At the r2SCAN meta-GGA level, CdZn2O3(100) surface (#44) shows a valence band maximum below the vacuum level of 5.83 eV.

According to r2SCAN+U, Li4MoO5 (#15) has a ρ of 3.91 g cm⁻³ and an energy relative to competing phases of 27 meV atom⁻¹.

According to r2SCAN+U, CuCoO2 (P63/mmc) (temperature: 300) has a r2SCAN+U Boltzmann-transport lattice thermal conductivity κl along the highest-κ direction at 300 K of 122.83 W m⁻¹ K⁻¹, a r2SCAN+U BTE mean phonon thermal conductivity at 300 K neglecting phonon-isotope scattering of 124.25 W m⁻¹ K⁻¹, a relative weight of four-phonon processes in the scattering of heat-conducting phonons at 300 K (r2SCAN+U Boltzmann transport) of 9.7 %, a thermal-conductivity-weighted median phonon mean free path Λ50 at 300 K (Boltzmann transport, r2SCAN with Hubbard U) of 137.8 nm, a r2SCAN+U phonon thermal conductivity in the a direction at 300 K from Boltzmann transport theory of 120.84 W m⁻¹ K⁻¹ and a lattice contribution to the thermal conductivity along b at 300 K (Peierls–Boltzmann equation, r2SCAN with a Hubbard U correction) of 120.84 W m⁻¹ K⁻¹.

At the r2SCAN+rVV10 level, Li2Mg2S3 (#166) shows a calculated Eg (direct) of 4.47 eV.

According to r2SCAN+rVV10, KOF (#107) has a compression modulus of 30 GPa.

At the derived from AMSET without the carriers' screening of phonons (r2SCAN's bands fitted to HSE06's, with spin-orbit coupling), and from the phonons' Boltzmann equation (r2SCAN+rVV10) level, In5As3Se3 (#25) shows a figure of merit zT at 600 K and optimal electron doping, with κl scaled from its 300 K value of 0.19.

At the r2SCAN meta-GGA level, the (150) surface of NaBaAg (Cmcm) shows a surface energy σ of 0.36 J/m2.

At the r2SCAN meta-GGA level, Fe2AlSi3 (#14) shows a ρ of 4.77 g cm⁻³, an energy relative to competing phases of 87 meV atom⁻¹ and a cohesive energy (E_coh) of 4.68 eV per atom.